Calculated properties

rev-vdW-DF2 with HSE06 band edges run on luzonite-type Ga3AlAs4, Er_Al, an ordered alloy, with the pure elements as reservoirs (remark: the guest's 4f shell is frozen; not checked against measurements) finished: ΔHf (EF = E_VBM + Eg/2) = 0.35 eV, lowest-formation-energy charge state at midgap = 0.00 e
r²SCAN with HSE06 band edges run on Al1 Ga3 P4 [P-43m, No. 215], Te_P, an ordered alloy, with the pure elements as reservoirs (remark: not checked against measurements) finished: ΔHf (EF = E_VBM + Eg/2) = 0.88 eV, lowest-formation-energy charge state at midgap = 1 e
r²SCAN with HSE06 band edges run on zincblende CdS [F-43m, No. 216], Pt_i, with the pure elements as reservoirs (remark: a lower state may be missing; not checked against measurements) finished: ΔHf (EF = E_VBM + Eg/2) = 1.70 eV, lowest-formation-energy charge state at midgap = 0.00 e
HSE06 hybrid DFT run on hafnon (HfSiO4), Mn_i, with the pure elements as reservoirs (remark: a lower state may be missing; a hybrid suits this metal reservoir poorly; not checked against measurements) finished: ΔHf (EF = E_VBM + Eg/2) = 2.50 eV, lowest-formation-energy charge state at midgap = 2 e, formation energy in the +4 charge state with the Fermi level at the valence band maximum = -7.24 eV, formation energy in the +3 charge state with the Fermi level at the valence band maximum = -6.60 eV, formation energy in the +2 charge state with the Fermi level at the valence band maximum = -4.75 eV, formation energy in the +1 charge state with the Fermi level at the valence band maximum = -0.38 eV
rev-vdW-DF2 with HSE06 band edges run on Ge4 S1 Se3 [P-1, No. 2], Co_Ge, an ordered alloy, on the 2i site with 1 S + 2 Se neighbours at a mean 2.53 Å, with the pure elements as reservoirs (remark: not checked against measurements) finished: ΔHf (EF = E_VBM + Eg/2) = 1.26 eV, lowest-formation-energy charge state at midgap = -1 e
r²SCAN with HSE06 band edges run on cubic CeO2, Ag_i, with the pure elements as reservoirs (remark: a lower state may be missing; not checked against measurements) finished: ΔHf (EF = E_VBM + Eg/2) = 2.83 eV, lowest-formation-energy charge state at midgap = 1 e
HSE06 hybrid DFT run on wurtzite InN [P63mc], Er on In's site, with the pure elements as reservoirs (remark: an unsure finite-size correction; the guest's 4f shell is frozen; not checked against measurements) finished: ΔHf (EF = E_VBM + Eg/2) = -3.23 eV, lowest-formation-energy charge state at midgap = 0.00 e, formation energy in the 0 charge state with the Fermi level at the valence band maximum = -3.23 eV
rev-vdW-DF2 with HSE06 band edges run on ordered inverse spinel Zn2SnO4 [P4_122, No. 91], W_Sn, with the pure elements as reservoirs (remark: not checked against measurements) finished: ΔHf (EF = E_VBM + Eg/2) = -2.63 eV, lowest-formation-energy charge state at midgap = 2 e